Formula & Case & Functional & Remark & Result \\
\hline
gas-phase reaction CF3CHCHC(CF3)O → CF2CCHC(CF3)O + HF & - & rev-vdW-DF2//PBE0-D3(BJ) & not checked against measurements & ΔH_298K of reaction 169.8 kJ mol⁻¹ \\
gaseous SiOFBr & name: bromofluorooxosilicon & r²SCAN-D4//ωB97X-D3(BJ) & not checked against measurements & VEA 0.58 eV; adiabatic electron affinity (EA_a) 1.92 eV; vertical detachment energy of the anion 3.08 eV \\
gaseous InMe(NCO) & name: (isocyanato)(methyl)indium & ωB97X-D3(BJ) & - & ZPE correction 1.302 eV; lowest harmonic vibrational frequency 29 1/cm; ω_max (harmonic) 3201 1/cm \\
bare Ag(111) surface & ordered monolayer of the thiol C12H26S (R-SH → RS* + ½ H2, R = dodecyl), 3.97 molecules per nm², 2 per cell & optB88-vdW on rev-vdW-DF2 geometries & not checked against measurements; noisy by about 0.05 eV & work function of the unfunctionalized surface 4.81 eV \\